First-principles data

With RPBE, we obtain for an O vacancy near the interface of amorphous HfO2 on amorphous Al2O3 (0.9 Å into the amorphous HfO2 from interface 1, total charge 0, reaction: among the atoms of the O vacancy + H2, a step that breaks Hf-H, Hf-H and Al-H and forms Hf-H, Hf-H and Al-H) (remark: one path at one site in one model; a more direct path may be much lower; not checked against measurements) a forward barrier of 1.62 eV and a reverse barrier of 1.62 eV.

With r²SCAN+rVV10, we obtain for adsorbed Sn cluster of size n = 4 on Cu(100) (unreacted with the surface) (remark: this method missed its lab check) an energy of the heaped or upright form less the flat-lying form of 1.12 eV.

With r²SCAN+rVV10, we obtain for Lu-doped layered hexagonal GaN (33.3% of cation sites, layers held flat) (stress-free, one quasi-random Ga32Lu16N48 cell) a volume per cation site of 24.92 Å³ and a c/a ratio of 1.336.

Calculations on the gas-phase dissociation RuF2 → RuF + F with B2GP-PLYP-D3(BJ)//ωB97X-D3(BJ) (remark: not checked against measurements) yield a bond dissociation energy at 0 K of 5.19 eV.

With r²SCAN+rVV10, we obtain for a polar o-phase (Pca21) Hf$_{0.5}$Zr$_{0.5}$O$_2$ (110) film with 7 layers of metal ions and vacuum on both sides (polar axis c, Hf and Zr in alternate planes, bare) (remark: not checked against measurements) a mean cation Bader charge in cation layer 1 (counted from the face with the higher vacuum level) of 2.58 e, a mean cation Bader charge in cation layer 2 (counted from the face with the higher vacuum level) of 2.66 e, a mean cation Bader charge in cation layer 3 (counted from the face with the higher vacuum level) of 2.67 e, a mean cation Bader charge in cation layer 4 (counted from the face with the higher vacuum level) of 2.67 e, a mean cation Bader charge in cation layer 5 (counted from the face with the higher vacuum level) of 2.67 e and a mean cation Bader charge in cation layer 6 (counted from the face with the higher vacuum level) of 2.66 e.

With harmonic transition-state theory on rev-vdW-DF2, we obtain for the dissociation of adsorbed HCHO into adsorbed HCO and H on Ni(111) (remark: this method missed its lab check on barriers) a log10 of the forward rate constant in s⁻¹ (200 °C) of 11.1, a log10 of the forward rate constant in s⁻¹ (300 °C) of 11.5, a log10 of the forward rate constant in s⁻¹ (400 °C) of 11.8, a log10 of the backward rate constant in s⁻¹ (300 °C, per site at unit coverages) of 6.8 and a log10 of the reaction probability per collision from the gas (300 °C) of 0.0.

With ωB97M-V/C-PCM//B3LYP-D4, we obtain for aqueous Si-O bond rupture in the Si(NH$_2$)$_3$-OSiH$_3$ cluster model of Si oxynitride with H$_3$PO$_4$ as the etching species (3 further explicit waters, etchant at 1 mol/L, associative path) (remark: this method missed its lab check; probably overstates the barrier, as another protonated group would leave first) a Gibbs energy barrier at 25 °C (largest rise from the reactants or any minimum reached first, even off the path) of 109.2 kJ/mol and a log10 of the Eyring rate per bond in s⁻¹ (25 °C, 1 mol/L of etchant) of -6.3.

Calculations on Nb lattice sites left vacant at random in NbAl$_3$ (space group I4/mmm, No. 139) (D022 structure, 6.2 per 100 lattice sites, or 25% of the Nb sites) with LDA on PBEsol geometries yield a density of states at the Fermi level of 0.28 states/(eV atom).